HSE06 on r²SCAN geometries predicts that an In atom (bonded to 5 O and 1 H; to 5 O without the defect; 1.55 Å from the defect) at an O vacancy holding one H (charge +1; as H on metal; the missing O was bonded to 1 In and 2 Ga; nearest metals In at 1.6 Å, Ga at 1.9 Å, Ga at 3.2 Å, In at 3.2 Å and Ga at 3.3 Å) in amorphous In-Ga oxide (In:Ga = 2:1) (remark: such values missed their lab check, which had only other elements; a learned potential made the glass; includes a lasting rearrangement of the glass) has a quadrupole coupling C_Q of ¹¹⁵In of 297 MHz.
HSE06 on r²SCAN geometries predicts that an In atom (bonded to 5 O; 3.99 Å from the defect) at interstitial H (charge -1; as H on metal; nearest metals In at 2.0 Å, In at 2.1 Å, In at 2.1 Å, In at 2.4 Å and In at 4.0 Å) in amorphous In-Ga oxide (In:Ga = 3:1) (remark: such values missed their lab check, which had only other elements; a learned potential made the glass; usually not the lowest form at this charge) has a quadrupole coupling C_Q of ¹¹⁵In of -201 MHz.
LAK on r²SCAN geometries predicts that an In atom (bonded to 5 O; 3.33 Å from the defect) at an O vacancy (charge 0; the missing O was bonded to 2 In and 1 Zn; nearest metals Zn at 1.6 Å, In at 1.7 Å, In at 1.8 Å, In at 3.3 Å and Zn at 3.6 Å) in amorphous In-Zn-O with In:Zn = 1:2 (remark: such values missed their lab check, which had only other elements; a learned potential made the glass) has a quadrupole coupling C_Q of ¹¹⁵In of 126 MHz.
LAK on r²SCAN geometries predicts that an In atom (bonded to 5 O at 2.03 to 2.38 Å) in amorphous mixed oxide of indium, gallium and zinc in the atomic proportions 2:3:1 (defect-free, quenched sample 4) (remark: such values missed their lab check, which had only other elements; a learned potential made the glass) has a quadrupole coupling C_Q of ¹¹⁵In of -301 MHz.
r²SCAN with semicore states gives an In atom (bonded to 5 O at 2.02 to 2.47 Å) in amorphous In-Zn oxide (In:Zn = 2:1) (defect-free, quenched sample 5) (remark: such values missed their lab check, which had only other elements; a learned potential made the glass) a quadrupole coupling C_Q of ¹¹⁵In of -467 MHz.
LAK on r²SCAN geometries gives an In atom (bonded to 5 O; 3.96 Å from the defect) at interstitial H (charge +1; as a hydroxyl; nearest metals Zn at 2.4 Å, Zn at 2.4 Å, In at 2.6 Å, Ga at 2.7 Å and In at 2.9 Å) in amorphous In-Ga-Zn oxide (In:Ga:Zn = 5:1:6) (remark: such values missed their lab check, which had only other elements; a learned potential made the glass) a quadrupole coupling C_Q of ¹¹⁵In of 135 MHz.
HSE06 on r²SCAN geometries predicts that an In atom (bonded to 5 O; 3.81 Å from the defect) at an O vacancy holding two H (charge 0; as two H on metals; the missing O was bonded to 3 In and 1 Zn; nearest metals Zn at 1.9 Å, In at 2.1 Å, In at 2.2 Å, In at 2.8 Å and In at 3.0 Å) in amorphous In-Zn-O with In:Zn = 1:1 (remark: such values missed their lab check, which had only other elements; a learned potential made the glass) has a quadrupole coupling C_Q of ¹¹⁵In of -204 MHz.
r²SCAN predicts that an In atom (bonded to 6 O; 3.96 Å from the defect) at an O vacancy holding one H (charge -1; as H on metal; the missing O was bonded to 3 In; nearest metals In at 1.7 Å, In at 2.0 Å, In at 2.3 Å, In at 2.9 Å and Zn at 3.4 Å) in amorphous In-Zn-O with In:Zn = 5:1 (remark: such values missed their lab check, which had only other elements; a learned potential made the glass; the structure isn't a minimum in HSE06; it may ionize in a larger cell; metals trap two of the electrons, and in HSE06 such forms are almost never as stable as charge +1) has a quadrupole coupling C_Q of ¹¹⁵In of -231 MHz and a field-gradient asymmetry η of 0.08.